Simulation summary

1. V_O with 2 N substituting for 2 adjacent O, near the amorphous Al₂O₃/amorphous InGaZn₄O₇ interface, 0.2 Å deep in a-Al₂O₃, measured from interface 1: hybrid DFT (HSE06) (remark: one site in one model) integrated spin density in charge state +3 1 μB, largest Hirshfeld-projected spin on any one atom, an N atom, charge state +3 0.67 μB
2. transition state of the gas-phase reaction MoOCl4 + Si(OOH)(OSiH3)3 → Mo(OOSi(OSiH3)3)(OH)Cl4, singlet path; second reactant: a molecular model of a hydroperoxide; surface modeled: silica: ωB97X-D3(BJ) (remark: another of the model's groups binds in the highest saddle, which may lie too low) distance between the H and O atoms of the bond being broken 1.31 Å, H-O Mayer bond order (breaking bond) 0.37, incipient Mo–O bond distance 2.18 Å, Mayer bond order of the forming Mo-O bond 0.55, incipient H–O bond distance 1.16 Å, Mayer bond order of the forming H-O bond 0.54
3. bare α-Al2O3(0001), ordered monolayer of the thiol C6HF5S (R-SH → RS* + H*, R = pentafluorophenyl, H* on a surface anion), 2.56 molecules per nm², 1 per cell: r2SCAN+rVV10 on rev-vdW-DF2 geometries (remark: this kind of calculation missed its lab check; such changes were mostly too negative) work function shift relative to the uncoated surface, from the vacuum potential step in the absence of band bending 0.65 eV
4. amorphous In-Ga-Zn-O (In:Ga:Zn = 1:3:6), O atom (bonded to 1 Ga and 3 Zn at 1.86 to 2.46 Å), defect-free quenched configuration #4: HSE06 on r2SCAN geometries (remark: such values missed their lab check; a learned potential made the glass) oxygen-17 quadrupolar coupling C_Q -3.19 MHz